Simulation summary

Ca6AuSb2 (space group P-62m)
functional: PET-OMat-S (machine-learned potential)
shear modulus (Hill average): 21.38 GPa
Young's modulus (Hill average): 53.48 GPa
elastic constant C11: 63.53 GPa
elastic constant C12: 23.63 GPa
elastic constant C13: 22.16 GPa
elastic constant C33: 59.44 GPa

La2Pd4P3 (space group I-4m2)
functional: mBEEF
calculated band gap: 0.0 eV

tetragonal ordered TiIn$_{0.8}$Al$_{0.2}$ (space group P4/mmm, #123)
functional: HSE06
density of states within about 0.2 eV of the Fermi level: 0.487 states/eV per atom

tetragonal Sn$_3$In$_{12}$Mg (space group P4/mmm, #123), neutral $\mathrm{Sn_{In}}$ (site 4 of 5), supercell size: 32 atoms
functional: LDA
density of states within about 0.4 eV of the Fermi level: 0.429 states/eV per atom

tetragonal Y$_2$La$_9$Ca (space group P4/mmm, #123), neutral $\mathrm{V_{La}}$ (site 4 of 4), supercell size: 24 atoms
functional: r2SCAN
density of states within about 0.4 eV of the Fermi level: 1.452 states/eV per atom

rhombohedral Zn$_2$HgS$_2$Se (space group R3m, #160), neutral $\mathrm{V_{S}}$ (next to 1 Hg and 3 Zn), supercell size: 24 atoms
functional: PBEsol
calculated widest gap near the Fermi level: 0.317 eV
calculated gap between filled and empty levels: 0.317 eV

monoclinic ordered NbW$_{2.5}$Mo$_{2.5}$ (space group C2/m, #12)
functional: SevenNet-0 (machine-learned potential)
shear modulus (Hill average): 35.70 GPa
Young's modulus (Hill average): 102.6 GPa
Poisson's ratio (Hill average): 0.437

trigonal CaGeSeO$_6$ (space group P312, #149), (11$\bar{2}$0) surface, thickness t = 7.3 Å
functional: r2SCAN+D3(BJ)
electron affinity: 4.8 eV

rhombohedral CuCo$_2$Sc$_4$ (space group R$\bar{3}$m, #166), (0001) surface, thickness t = 21.1 Å
functional: HSE06
work function: 2.8 eV

hexagonal NiMoAs (space group P$\bar{6}$2m, #189), (10$\bar{1}$0) surface, thickness t = 10.3 Å
functional: r2SCAN
work function: 4.2 eV

CaNi2Cu4 (space group I4/mmm), (101) surface, 7.6 Å film
functional: vdW-DF-cx
remark: doubtful: it includes the strain energy of another functional's geometry
surface energy: 2.1 J/m²

Mg2CdZn2O5 (space group R-3m), neutral H interstitial, 40-atom cell, from the pure elements
functional: SCAN+rVV10
remark: doubtful: it includes the strain energy of another functional's geometry
defect formation energy: 2.2 eV

tetragonal ordered Sn$_{0.125}$Ge$_{0.75}$Si$_{0.125}$ (space group I$\bar{4}$, #82), $\mathrm{Al_{Ge}}$ (site 2 of 3), sublattice concentration 1/24
functional: PBEsol
substitution energy: 0.4 eV

Hf2ZrSe6 (space group C2/m)
functional: r2SCAN+D3(BJ)
calculated smallest direct gap: 0.787 eV

cubic BiCs$_2$F$_6$ (space group Fm$\bar{3}$m, #225), (111) surface, thickness t = 21.5 Å
functional: LDA
calculated band gap: 0.0 eV

Pt8Te3Se5 (space group Cm)
functional: r2SCAN+D3(BJ)
energy of formation: -0.3 eV per atom